DFT (r2SCAN) run on BeZnPb₂Sb₂As₂ (P1) finished: density = 6.562 g/cm³, mean distance to the nearest neighbour = 2.463 Å, lattice constant a = 6.047 Å, lattice constant b = 6.056 Å, lattice constant c = 7.426 Å, mean distance from Sb to its 4 nearest neighbours = 2.734 Å
DFT (r2SCAN) run on VZrCrRu (P4mm) (remark: doubtful) finished: density = 8.076 g/cm³, mean distance to the nearest neighbour = 2.656 Å, lattice constant a = 3.095 Å, lattice constant c = 6.338 Å, mean distance from the V site to its 8 nearest neighbours = 2.617 Å
DFT (r2SCAN) run on Pt₃Cu (P4/mmm) finished: density = 18.73 g/cm³, mean distance to the nearest neighbour = 2.668 Å, lattice constant a = 2.747 Å, lattice constant c = 7.622 Å, mean distance from the Pt site to its 12 nearest neighbours = 2.748 Å
hybrid DFT (HSE06) run on ScAl₄Sb₅ (I4̄) finished: density = 4.123 g/cm³, mean distance to the nearest neighbour = 2.693 Å, lattice constant a = 9.882 Å, lattice constant c = 6.283 Å, mean distance from the Sb site to its 4 nearest neighbours = 2.713 Å
DFT (r2SCAN) run on MgHg₅S₃Se₃ (P3m1) finished: density = 6.917 g/cm³, mean distance to the nearest neighbour = 2.578 Å, lattice constant a = 4.250 Å, lattice constant c = 20.88 Å, mean distance from the Hg site to its 4 nearest neighbours = 2.621 Å
DFT (r2SCAN) run on MgCuLa (P6̄2m) finished: density = 5.070 g/cm³, mean distance to the nearest neighbour = 2.950 Å, lattice constant a = 7.628 Å, lattice constant c = 4.421 Å, mean distance from the La site to its 12 nearest neighbours = 3.269 Å [experiment: a = 7.732 Å (ZrNiAl type)]
r²SCAN+rVV10 run on Sn₃GeTe₄ (P3m1) finished: density = 5.660 g/cm³, mean distance to the nearest neighbour = 2.847 Å, lattice constant a = 8.248 Å, lattice constant c = 4.676 Å, mean distance from Ge to its 3 nearest neighbours = 2.765 Å, mean distance from Sn to its 3 nearest neighbours = 2.943 Å
DFT (r2SCAN) run on TiTa2Mo (F-43m) finished: density = 12.38 g/cm³, mean distance to the nearest neighbour = 2.803 Å, lattice constant a = 6.474 Å, mean distance from the Ta site to its 8 nearest neighbours = 2.803 Å
hybrid DFT (HSE06) run on Na₃CuAgAuC₆ (Cm) finished: density = 3.817 g/cm³, mean distance to the nearest neighbour = 1.788 Å, lattice constant a = 11.64 Å, lattice constant b = 5.348 Å, lattice constant c = 7.432 Å, β of the conventional cell = 106.6 °
r²SCAN+rVV10 run on Nb4S3Se2Te3 (P3m1) finished: density = 6.046 g/cm³, mean distance to the nearest neighbour = 2.617 Å, lattice constant a = 3.488 Å, lattice constant c = 26.29 Å, mean distance from the Nb site to its 6 nearest neighbours = 2.633 Å
DFT (r2SCAN) run on ScInBiO₂ (I4mm) finished: density = 7.267 g/cm³, mean distance to the nearest neighbour = 2.345 Å, mean distance from Sc to its 4 nearest neighbours = 2.052 Å, mean distance from In to its 4 nearest neighbours = 2.220 Å
DFT (r2SCAN) run on Sc₂GaAl₂N₅ (R3̄m) finished: density = 4.840 g/cm³, mean distance to the nearest neighbour = 2.118 Å, lattice constant a = 3.021 Å, lattice constant c = 36.94 Å, mean distance from the Ga site to its 6 nearest neighbours = 2.135 Å
DFT (r2SCAN) run on Zr4RuPd (P4/mmm) finished: density = 8.116 g/cm³, mean distance to the nearest neighbour = 2.865 Å, lattice constant a = 3.298 Å, lattice constant c = 10.77 Å, mean distance from the Ru site to its 8 nearest neighbours = 2.836 Å
DFT (PBEsol) run on Gd3ScC (Pm-3m) finished: density = 7.134 g/cm³, mean distance to the nearest neighbour = 2.693 Å, lattice constant a = 4.974 Å, mean distance from the C site to its 6 nearest neighbours = 2.487 Å
DFT (r2SCAN) run on Pt2Fe5Pd (I4/mmm) finished: density = 11.93 g/cm³, mean distance to the nearest neighbour = 2.662 Å, lattice constant a = 5.390 Å, lattice constant c = 7.433 Å, mean distance from Pd to its 12 nearest neighbours = 2.673 Å, mean distance from Fe to its 12 nearest neighbours = 2.673 Å
r²SCAN+rVV10 run on CdCrSn (P4/nmm) finished: density = 7.427 g/cm³, mean distance to the nearest neighbour = 2.852 Å, lattice constant a = 4.352 Å, lattice constant c = 6.683 Å, mean distance from the Cr site to its 12 nearest neighbours = 2.960 Å
DFT (r2SCAN) run on Ga₅Al₃P₈ (R3m) finished: density = 3.451 g/cm³, mean distance to the nearest neighbour = 2.363 Å, lattice constant a = 3.863 Å, lattice constant c = 75.67 Å, mean distance from the P site to its 4 nearest neighbours = 2.365 Å
DFT (r2SCAN) run on VTi₂W₃ (P4/mmm) finished: density = 12.55 g/cm³, mean distance to the nearest neighbour = 2.692 Å, lattice constant a = 3.107 Å, lattice constant c = 9.567 Å, mean distance from the Ti site to its 14 nearest neighbours = 2.913 Å
DFT (PBEsol) run on NbTiMn₄ (F4̄3m) finished: density = 7.985 g/cm³, mean distance to the nearest neighbour = 2.498 Å, lattice constant a = 6.694 Å, mean distance from the Nb site to its 16 nearest neighbours = 2.806 Å
DFT (r2SCAN) run on Zr₆InSi (Pm3̄) finished: density = 6.718 g/cm³, mean distance to the nearest neighbour = 2.825 Å, lattice constant a = 5.546 Å, mean distance from the Si site to its 12 nearest neighbours = 3.092 Å
DFT (r2SCAN) run on Cs₂AgRhCl₆ (Fm3̄m) finished: density = 4.343 g/cm³, mean distance to the nearest neighbour = 2.659 Å, lattice constant a = 10.18 Å, mean distance from the Ag site to its 6 nearest neighbours = 2.705 Å
DFT (r2SCAN) run on RbLaS2 (R3m) finished: density = 3.857 g/cm³, mean distance to the nearest neighbour = 3.031 Å, lattice constant a = 4.286 Å, lattice constant c = 23.43 Å, mean distance from the Rb site to its 6 nearest neighbours = 3.418 Å
DFT (r2SCAN) run on MgHf₃C (Pm3̄m) finished: density = 10.27 g/cm³, mean distance to the nearest neighbour = 2.448 Å, lattice constant a = 4.521 Å, mean distance from the Hf site to its 2 nearest neighbours = 2.261 Å
DFT (r2SCAN) run on Sr₂SSe (R3̄m) finished: density = 4.064 g/cm³, mean distance to the nearest neighbour = 3.064 Å, lattice constant a = 4.355 Å, lattice constant c = 21.36 Å, shortest distance from Sr to another atom = 3.047 Å